β-Ga2O3 (space group C2/m), Li on Ga's site next to a vacancy of O, charge -1, spin 1/2, on the O site with 3 Ga at a mean 1.91 Å and the Ga site with 6 O at a mean 2.00 Å, about C1 symmetry, nucleus: Li with 5 O at 1.93 to 2.25 Å, part of the defect, 3.45 Å from the atom with the most spin by PBEsol on HSE06 geometries (remark: this charge is never the stable one) -> ⁷Li Fermi contact coupling A_iso 0.81 MHz, anisotropic ⁷Li hyperfine constant b (A∥ = a + 2b) 1.00 MHz, ⁷Li quadrupolar coupling constant C_Q -0.16 MHz, Voronoi spin population of the atom 0.031 electrons